Calculated properties

[DFT-PBEsol] HfMoNi2Si8 (P2/m): mean separation ⟨d⟩ between hafnium and its 8 closest neighbors = 2.669 Å, mean separation ⟨d⟩ between molybdenum and its 8 closest neighbors = 2.632 Å